Calculated properties

- HfGa2-type TiAl₂, Nb substituting for Ti (Nb_Ti), 1 in 8: PBEsol DOS near EF (about ±0.4 eV) 0.464 states/eV per atom
- rock-salt hafnium nitride, S substituting for N (S_N), 1 in 16: WC DOS near EF (about ±0.4 eV) 0.288 states/eV per atom